Q: What does MACE-MPA-0 (machine-learned potential) give for substitutional Mo on the Fe site (Mo_Fe) (8-fold site) in intermetallic Ti3VFe4 (P4/mmm) (sublattice concentration 1/16)?
A: The substitution energy is 0.97 eV.

Q: What does DFT-HSE06 give for substitutional P on the Se site (PSe) (site 3 of 4) in tungsten ruthenium selenide W2RuSe4 (P-1) (sublattice concentration 1/16) (remark: doubtful: it includes the strain energy of another functional's geometry)?
A: The substitution energy is 1.78 eV.